First-principles data

dried amorphous SiO2, with strained, exposed Si and 1.4 free OH per nm², C atom (bonded to H, 2 C and Mo; one of 12 alike) of intact adsorbed Mo(C6H6)2, coverage 0.69 per nm²
functional: r2SCAN on r2SCAN+rVV10 geometries
remark: one small patch, and a learned potential made the glass; the surface is metastable, as it has a lower form
Bader charge of C (ground state): -0.09 e
Bader charge of C (with the core hole, counting its charge): -1.28 e
adsorbate's gain of Bader electrons with the core hole (which overstates the charge transfer): 0.18
range of the initial-state C 1s shifts over the like atoms (highest less lowest): 0.45 eV

bare Rh(111), C atom (bonded to 3 H and Si; one of 2 alike) of intact adsorbed SiMe2Cl2, coverage 1.01 per nm²
functional: r2SCAN on r2SCAN+rVV10 geometries
remark: at best metastable, as a reacted form is lower; the hole is probably overscreened in this small cell
Bader charge of C (with the core hole, counting its charge): -1.48 e
adsorbate's gain of Bader electrons with the core hole (which overstates the charge transfer): 0.38